Simulation summary

Task: estimate the HSE result for W2AuAl (space group I4/mmm) (remark: doubtful: it includes the strain energy of another functional's geometry).
Answer: formation energy per atom 0.21 eV/atom

Task: estimate the PET-OMat-S (machine-learned potential) result for ordered HgSe0.5S0.25Te0.25 (space group I-42m).
Answer: formation energy per atom -0.16 eV/atom